Task: estimate the r²SCAN result for the 119Sn Mössbauer spectrum of La2Cu4Sn3Ge (space group P-4m2).
Answer: average isomer shift relative to CaSnO₃ or SnO₂ 1.79 mm/s